First-principles data

transition-state theory on optB88-vdW//r2SCAN+rVV10 run on methylated amorphous SiO2 (a model of SiOCH), with 2.8 Si-CH3 and 1.4 OH per nm², reaction O-H* + SiHCl3 → O-SiCl3* + H2, 1.45 nm² cell, gas at 10 Pa (remark: r2SCAN+rVV10 missed its lab check on sticking probabilities; one patch of a glass that a learned potential made; the slab may have a lower form; with estimated vibrations) finished: log10 of the rate constant from the adsorbed state in s⁻¹ at 250 °C = -3.8
transition-state theory on HSE06-D3(BJ)//r2SCAN+rVV10 run on amorphous Si3N4 surface with 4.3 NH2 nm⁻² and 4.3 NH nm⁻², reaction RuO4 → RuO4* (in which the surface's Si-N bond parts) at a full inhibitor layer of hexafluoroacetylacetone (enol) (bound by Hhfac + NH2* → C5HO2F6* + NH3; 1.7 per nm²), 1.16 nm² cell, gas at 10 Pa (remark: not checked against measurements; a structure isn't fully relaxed; from a constrained structure, not a true saddle; its edge-sharing tetrahedra may be unusually reactive; one patch of a glass that a learned potential made; the slab has a lower form; with estimated vibrations) finished: log10 of the rate constant from the adsorbed state in s⁻¹ at 250 °C = -10.8
transition-state theory on optB88-vdW//r2SCAN+rVV10 run on clean (110) surface of tungsten, reaction HfCp(NMe2)3 → Hf(C5H5)(NMe2)2* + NMe2* (HfCp(NMe2)3 = (cyclopentadienyl)tris(dimethylamido)hafnium) at a full inhibitor layer of thiophene (bound by thiophene → C4H4S*; 2.7 per nm²), 1.48 nm² cell, gas at 10 Pa (remark: not checked against measurements; other bonds change too; with estimated vibrations) finished: log10 of the rate constant from the adsorbed state in s⁻¹ at 250 °C = -3.5
transition-state theory on HSE06-D3(BJ)//r2SCAN+rVV10 run on a-Al2O3 with an OH site density of 7.2 sites/nm², reaction MoCl5 → MoCl4* + Cl* at a full inhibitor layer of bis(dimethylamino)dimethylsilane (bound by SiMe2(NMe2)2 + H* → SiC4H12N* + C2H7N; 1.8 per nm²), less one molecule per cell,, 1.11 nm² cell, gas at 10 Pa (remark: not checked against measurements; its electronic state is in doubt; one patch of a glass that a learned potential made; the slab has a lower form; with estimated vibrations) finished: log10 of the rate constant from the adsorbed state in s⁻¹ at 400 °C = 5.0
transition-state theory on rev-vdW-DF2//r2SCAN+rVV10 run on clean (111) surface of copper, reaction [C5H4N]* + HfCp(NMe2)3 → NMe2* + [C5H4N]Hf(C5H5)(NMe2)2* (HfCp(NMe2)3 = (cyclopentadienyl)tris(dimethylamido)hafnium) at a full inhibitor layer of pyridine (bound by pyridine → C5H4N* + ½ H2; 4.7 per nm²), less one molecule per cell,, 1.48 nm² cell, gas at 10 Pa (remark: not checked against measurements; a surface atom is drawn up, over an unknown barrier; from a constrained structure, not a true saddle; with estimated vibrations) finished: log10 of the rate constant from the adsorbed state in s⁻¹ at 250 °C = -17.4
transition-state theory on HSE06-D3(BJ)//r2SCAN+rVV10 run on a-Ta2O5 with an OH site density of 4.7 sites/nm², reaction BuSH → SBu* + H* (by S-H scission; BuSH = butanethiol), 1.27 nm² cell, gas at 10 Pa (remark: r2SCAN+rVV10 missed its lab check on sticking probabilities; one patch of a glass that a learned potential made; the slab has a lower form; with estimated vibrations) finished: log10 of the rate constant from the adsorbed state in s⁻¹ at 250 °C = 5.6
transition-state theory on HSE06-D3(BJ)//r2SCAN+rVV10 run on m-ZrO2(-111) hydroxylated with 4.5 bridging OH nm⁻², reaction Zr(NMe2)4 → Zr(NMe2)3* + NMe2* (Zr(NMe2)4 = tetrakis(dimethylamido)zirconium) at a full inhibitor layer of bis(dimethylamino)dimethylsilane (bound by SiMe2(NMe2)2 + H* → SiC4H12N* + C2H7N; 2.3 per nm²), 1.33 nm² cell, gas at 10 Pa (remark: not checked against measurements; from a constrained structure, not a true saddle; the reference layer relaxed to a lower form; with estimated vibrations) finished: log10 of the rate constant from the adsorbed state in s⁻¹ at 250 °C = -45.4
transition-state theory on ωB97M-V//r2SCAN+rVV10 run on a-HfO2 with an OH site density of 6.7 sites/nm², reaction [C4H9S]* + Hf(NEtMe)4 → NEtMe* + [C4H9S]Hf(NEtMe)3 (Hf(NEtMe)4 = tetrakis(ethylmethylamido)hafnium) at a full inhibitor layer of butanethiol (bound by BuSH + OH* → C4H9S* + H2O; 3.3 per nm²), 1.19 nm² cell, gas at 10 Pa (remark: not checked against measurements; from a constrained structure, not a true saddle; one patch of a glass that a learned potential made; with estimated vibrations) finished: log10 of the rate constant from the adsorbed state in s⁻¹ at 250 °C = 1.5
transition-state theory on optB88-vdW//r2SCAN+rVV10 run on clean TiN (100) facet, reaction RuCp2 → C10H9Ru* + H* (by C-H scission, with the H going to the surface's N; RuCp2 = bis(cyclopentadienyl)ruthenium) at a full inhibitor layer of acetic acid (bound by AcOH → C2H3O2* + ½ H2; 5.6 per nm²), less one molecule per cell,, 1.78 nm² cell, gas at 10 Pa (remark: not checked against measurements; with estimated vibrations) finished: log10 of the rate constant from the adsorbed state in s⁻¹ at 250 °C = -4.2
transition-state theory on rev-vdW-DF2//r2SCAN+rVV10 run on clean (0001) surface of ruthenium, reaction [C5H7O2]* + Ru(dmbd)(CO)3 → [C5H7O2]Ru(dmbd)(CO)2* + CO (Ru(dmbd)(CO)3 = tricarbonyl(2,3-dimethylbutadiene)ruthenium) at a full inhibitor layer of acetylacetone (enol) (bound by Hacac → C5H7O2* + ½ H2; 2.5 per nm²), less one molecule per cell,, 1.57 nm² cell, gas at 10 Pa (remark: not checked against measurements; from a constrained structure, not a true saddle; the products lie above the transition state; the top may be a constrained point on the way into the layer; with estimated vibrations) finished: log10 of the rate constant from the adsorbed state in s⁻¹ at 250 °C = 8.2
transition-state theory on HSE06-D3(BJ)//r2SCAN+rVV10 run on Si(100) (2×1) reconstructed surface with every dimer atom capped by one H, reaction SiHCl3 → SiHCl2* + Cl* (opening one of the surface's Si-Si bonds), 1.18 nm² cell, gas at 10 Pa (remark: r2SCAN+rVV10 missed its lab check on sticking probabilities; a lower path may exist; with estimated vibrations) finished: log10 of the rate constant from the adsorbed state in s⁻¹ at 250 °C = -10.9